* C10H22MnN4O16P4 (P-1): r²SCAN+U+rVV10 formation energy relative to the convex hull 195 meV per atom, mass density 2.02 g/cm³